Computed values

## hexagonal Sc2SeS (P63/mmc, #194), (11-20)-oriented surface, 7.3 Å film
LDA results
remark: doubtful: it includes the strain energy of another functional's geometry
surface energy: 1.33 J/m²

## orthorhombic SrZnGa2Sn (Imm2, #44), (1 0 0)-oriented surface, 6.7 Å film
r2SCAN results
surface energy: 0.67 J/m²

## orthorhombic TaW3Mo8 (Immm, #71), (0 0 1)-oriented surface, 4.7 Å film
MS-B86bl results
remark: doubtful: it includes the strain energy of another functional's geometry
surface energy: 3.72 J/m²

## tetragonal SrRuGa (P4/nmm, #129), (1 0 1)-oriented surface, 11.3 Å film
MACE-MPA-0 (machine-learned potential) results
surface energy: 0.90 J/m²

## Zr2AuAg (P4mm), (110) surface, 9.8 Å film
PBEsol results
surface energy: 1.63 J/m²

## monoclinic Al2Si2O7 (C2/m, #12), (0 1 0)-oriented surface, 12.2 Å film
rigid-ion Morse (force field) results
surface energy: 2.39 J/m²

## distorted perovskite calcium hafnium sulfide, (1 0 0)-oriented surface, 7.0 Å film
PET-MAD-S 1.6+D3(BJ) (machine-learned potential) results
surface energy: 0.93 J/m²

## rhombohedral BaNi3 (R-3m, #166), (11-20)-oriented surface, 10.2 Å film
SevenNet-l3i5 (machine-learned potential) results
surface energy: 0.83 J/m²

## Zr2BiO2 (I4/mmm), (101) surface, 3.5 Å film
PBEsol results
surface energy: 1.22 J/m²

## rhombohedral Fe2PtNi (R-3m, #166), (10-10)-oriented surface, 6.8 Å film
PBEsol results
surface energy: 2.26 J/m²

## SrIn5 (P6/mmm), (10-10) surface, 13.4 Å film
HSE06 results
remark: doubtful: it includes the strain energy of another functional's geometry
surface energy: 0.67 J/m²

## tetragonal Pt8Sb (I4/mmm, #139), (1 1 0)-oriented surface, 11.9 Å film
SCAN+rVV10 results
remark: doubtful: it includes the strain energy of another functional's geometry
surface energy: 2.33 J/m²

## orthorhombic CeAgSi2 (Cmcm, #63), (0 0 1)-oriented surface, 8.3 Å film
HSE06 results
remark: doubtful: it includes the strain energy of another functional's geometry
surface energy: 1.20 J/m²

## Rh7Ni2 (P-31m), (10-10) surface, 7.9 Å film
PBEsol results
surface energy: 2.66 J/m²

## orthorhombic HfGa2 (Cmmm, #65), (1 0 0)-oriented surface, 3.9 Å film
PBEsol results
surface energy: 1.77 J/m²

## InSn (Pmmn), (001) surface, 20.1 Å film
rev-vdW-DF2 results
remark: doubtful: it includes the strain energy of another functional's geometry
surface energy: 0.57 J/m²